Simulation summary

HSE06 predicts that a neutral La monovacancy (VLa) (site 1 of 3) in La5Y3S8 (lanthanum yttrium sulfide) (space group R-3m, No. 166) (32-atom cell) has a computed E_gap (HOMO-LUMO) of 0.000 eV.